Simulation summary

At the r2SCAN level, the (530) symmetrical tilt boundary (Σ = 17, [001] axis) in f.c.c. Al shows a shortest Al-Al distance of 2.56 Å.